First-principles data

1. GeSeS (P21/c): r2SCAN+rVV10 electrons' least distance to the next band, among the states near their edge 0.00 eV, electron mass in the lightest direction 0.56 mₑ, electron mass in the heaviest direction 1.02 mₑ, distance from the electrons' edge to the other spin's 0.00 eV, electrons' distance to the next band at their edge 0.15 eV, holes' least distance to the next band, among the states near their edge 0.00 eV